Calculated properties

| compound | system | functional | remark | initial-state Zn 1s binding-energy shift (relative to its element's mean in the defect-free film) [eV] | initial-state Zn 1s binding-energy shift (relative to the same atom without the defect) [eV] |
|---|---|---|---|---|---|
| In-Ga-Zn oxide (amorphous, 2:1:2 metal atomic ratio) | Zn atom (bonded to 5 O; 3.19 Å from the defect) at interstitial H (charge -1; as a hydroxyl; nearest metals Zn at 2.5 Å, In at 2.8 Å, In at 3.0 Å, In at 3.1 Å and Zn at 3.2 Å) | r2SCAN meta-GGA | not checked against measurements; a learned potential made the glass; metals trap two of the electrons, and in HSE06 such forms are almost never as stable as charge +1; without the cell's charged background, about 0.2 eV higher per unit of positive charge; with the core hole its sign may differ | -0.27 | 0.00 |
| amorphous Ga-Zn oxide (Ga:Zn = 1:2) | Zn atom (with a share of the trapped electrons; neighbours O at 1.96 and 2.01 Å; nearest metal Zn at 2.45 Å; 1.54 Å from the defect) at an O vacancy with one H 3.9 Å away (charge -1; as H on metal; the missing O was bonded to 1 Ga and 3 Zn; the metals nearest to the vacant site are Zn at 1.5 Å, Zn at 1.6 Å, Zn at 1.8 Å, Zn at 2.0 Å and Zn at 3.3 Å) | r2SCAN meta-GGA | not checked against measurements; a learned potential made the glass; metals trap two of the electrons, and in HSE06 such forms are almost never as stable as charge +1; without the cell's charged background, about 0.2 eV higher per unit of positive charge; with the core hole its sign may differ | 1.30 | 1.04 |
| amorphous Ga-Zn oxide (Ga:Zn = 1:1) | Zn atom (neighbours O at 1.91, 1.95 and 2.04 Å; H at 1.60 Å; nearest metal Zn at 2.69 Å; 1.6 Å from the defect) at interstitial H (charge -1; as H on metal; nearest metals Zn at 1.6 Å, Zn at 1.7 Å, Ga at 2.8 Å, Ga at 3.3 Å and Zn at 3.4 Å) | r2SCAN meta-GGA | not checked against measurements; a learned potential made the glass; usually not the lowest form at this charge; includes a lasting rearrangement of the glass; without the cell's charged background, about 0.2 eV higher per unit of positive charge; with the core hole its sign may differ | 0.45 | 0.44 |
| amorphous In-Zn oxide (In:Zn = 1:1) | Zn atom (neighbours O at 2.06, 2.07, 2.09 and 2.29 Å; H at 1.74 Å; nearest metal Zn at 2.78 Å; 1.74 Å from the defect) at an O vacancy with one H 2.3 Å away (charge -1; as H on metal; the missing O was bonded to 1 In and 3 Zn; the metals nearest to the vacant site are In at 1.9 Å, Zn at 2.0 Å, Zn at 2.2 Å, Zn at 2.2 Å and In at 3.0 Å) | r2SCAN meta-GGA | not checked against measurements; a learned potential made the glass; it may ionize in a larger cell; metals trap two of the electrons, and in HSE06 such forms are almost never as stable as charge +1; without the cell's charged background, about 0.2 eV higher per unit of positive charge; with the core hole its sign may differ | 0.23 | -0.22 |
| amorphous oxide of Ga and Zn in the atomic ratio 1:5 | Zn atom (bonded to 3 O; to 4 O without the defect; 1.63 Å from the defect) at an O vacancy (charge 0; the missing O was bonded to 1 Ga and 3 Zn; nearest metals Zn at 1.5 Å, Zn at 1.6 Å, Zn at 1.6 Å, Ga at 2.6 Å and Zn at 3.2 Å) | r2SCAN meta-GGA | not checked against measurements; a learned potential made the glass; with the core hole its sign may differ | 0.49 | 0.50 |
| In-Ga-Zn oxide (amorphous, 1:3:6 metal atomic ratio) | Zn atom (bonded to 4 O; to 5 O without the defect; 2.52 Å from the defect) at an O vacancy (charge +2; the missing O was bonded to 2 Ga and 1 Zn; nearest metals Ga at 2.0 Å, Zn at 2.5 Å, Zn at 3.1 Å, Ga at 3.2 Å and Zn at 3.4 Å) | r2SCAN meta-GGA | not checked against measurements; a learned potential made the glass; includes a lasting rearrangement of the glass; without the cell's charged background, about 0.2 eV higher per unit of positive charge; with the core hole its sign may differ | 0.12 | 0.45 |
| In-Ga-Zn oxide (amorphous, 4:2:3 metal atomic ratio) | Zn atom (neighbours O at 1.91, 1.97 and 2.14 Å; H at 1.64 Å; nearest metal In at 3.03 Å; 1.64 Å from the defect) at an O vacancy holding one H (charge -1; as H on metal; the missing O was bonded to 1 In, 1 Ga and 2 Zn; nearest metals Zn at 1.6 Å, Ga at 1.7 Å, Zn at 2.0 Å, In at 2.6 Å and Zn at 3.2 Å) | r2SCAN meta-GGA | not checked against measurements; a learned potential made the glass; it may ionize in a larger cell; metals trap two of the electrons, and in HSE06 such forms are almost never as stable as charge +1; without the cell's charged background, about 0.2 eV higher per unit of positive charge; with the core hole its sign may differ | 0.58 | 0.23 |
| amorphous In-Ga-Zn oxide (In:Ga:Zn = 3:2:1) | Zn atom (with a share of the trapped electrons; neighbours O at 2.02, 2.06 and 2.10 Å; nearest metal Ga at 2.71 Å; 1.48 Å from the defect) at an O vacancy (charge 0; the missing O was bonded to 2 In, 1 Ga and 1 Zn; nearest metals Zn at 1.5 Å, Ga at 1.7 Å, In at 2.2 Å, In at 2.7 Å and In at 3.2 Å) | r2SCAN meta-GGA | not checked against measurements; a learned potential made the glass; with the core hole its sign may differ | 1.05 | 0.91 |
| In-Ga-Zn oxide (amorphous, 5:1:3 metal atomic ratio) | Zn atom (bonded to 4 O; 3.00 Å from the defect) at an O vacancy (charge +2; the missing O was bonded to 2 In and 2 Zn; nearest metals In at 2.1 Å, Zn at 2.4 Å, In at 2.6 Å, Zn at 2.8 Å and Zn at 2.8 Å) | r2SCAN meta-GGA | not checked against measurements; a learned potential made the glass; includes a lasting rearrangement of the glass; without the cell's charged background, about 0.2 eV higher per unit of positive charge; with the core hole its sign may differ | -0.16 | -0.04 |
| amorphous oxide of Ga and Zn in the atomic ratio 2:1 | Zn atom (bonded to 4 O; 3.55 Å from the defect) at an O vacancy with one H 2.5 Å away (charge -1; as H on metal; the missing O was bonded to 2 Ga and 2 Zn; the metals nearest to the vacant site are Zn at 1.6 Å, Ga at 2.1 Å, Ga at 2.2 Å, Zn at 2.4 Å and Ga at 3.6 Å) | r2SCAN meta-GGA | not checked against measurements; a learned potential made the glass; metals trap two of the electrons; without the cell's charged background, about 0.2 eV higher per unit of positive charge; with the core hole its sign may differ | -0.19 | 0.01 |
| amorphous In-Zn oxide (In:Zn = 2:1) | Zn atom (bonded to 4 O; 3.53 Å from the defect) at an O vacancy holding one H (charge +1; as H on metal; the missing O was bonded to 4 In; nearest metals In at 1.9 Å, In at 2.4 Å, In at 2.4 Å, In at 2.8 Å and Zn at 3.5 Å) | r2SCAN meta-GGA | not checked against measurements; a learned potential made the glass; without the cell's charged background, about 0.2 eV higher per unit of positive charge; with the core hole its sign may differ | -0.14 | -0.04 |
| In-Ga-Zn oxide (amorphous, 10:1:1 metal atomic ratio) | Zn atom (bonded to 4 O; 2.75 Å from the defect) at interstitial H (charge -1; as H on metal; nearest metals In at 1.8 Å, Zn at 2.7 Å, In at 2.9 Å, In at 3.3 Å and Ga at 3.3 Å) | r2SCAN meta-GGA | not checked against measurements; a learned potential made the glass; the structure isn't a minimum in HSE06; usually not the lowest form at this charge; without the cell's charged background, about 0.2 eV higher per unit of positive charge; with the core hole its sign may differ | 0.01 | -0.03 |